When Sc$_4$Sb$_3$Se in Cmmm, orthorhombic is calculated with OFR2, the ΔE$_f$ is -1.2 eV atom⁻¹.
When Mo3As2P in P-62c is calculated with LDA, the ΔE$_f$ is -0.4 eV atom⁻¹.
When Ga$_4$SnSb$_2$Te in I-42m, tetragonal is calculated with r2SCAN, the ΔE$_f$ is -0.2 eV atom⁻¹.
When TiTa$_2$SiC$_4$ in P3m1, trigonal is calculated with vdW-DF-C09 (remark: doubtful: it includes the strain energy of another functional's geometry), the ΔE$_f$ is -0.1 eV atom⁻¹.
When CdPt5P in P4/mmm is calculated with TM, the ΔE$_f$ is -0.4 eV atom⁻¹.
When Mo$_5$Si in Cmmm, orthorhombic is calculated with HSE06, the ΔE$_f$ is 0.0 eV atom⁻¹.
When In5GaP5As in Pmm2 is calculated with PBEsol+D3(BJ) (remark: doubtful: it includes the strain energy of another functional's geometry), the ΔE$_f$ is -0.2 eV atom⁻¹.
When ordered Fe$_3$Al$_{0.5}$Ga$_{0.5}$Si$_2$ in I4/mmm, tetragonal is calculated with LDA (remark: doubtful: it includes the strain energy of another functional's geometry), the ΔE$_f$ is -0.6 eV atom⁻¹.
When Ca$_2$La$_4$Sn$_2$ON in I4/mmm, tetragonal is calculated with TPSS (remark: doubtful: it includes the strain energy of another functional's geometry), the ΔE$_f$ is -1.3 eV atom⁻¹.
When GaTiO in P4/nmm, tetragonal is calculated with PBEsol, the ΔE$_f$ is -1.2 eV atom⁻¹.
When Y2RhNi in P4/mmm is calculated with r2SCAN, the ΔE$_f$ is -0.6 eV atom⁻¹.
We ran mBEEF on BaAg2Te2 in P-3m1 and found that its ΔE$_f$ is -0.9 eV atom⁻¹.